DFT results

| Formula | Space group | System | Method | Result |
|---|---|---|---|---|
| α-GeTe | - | -0.8% biaxial strain in the (10-10) plane | PET-OMAD-S (machine-learned potential) | lowest optical phonon at the zone centre (negative if imaginary) 61.72 cm⁻¹ |
| RuCoSi$_2$ | #4 | -4.5% biaxial strain in the (001) plane, other dimensions held | GGA-PBEsol | calculated band gap 0.0 eV |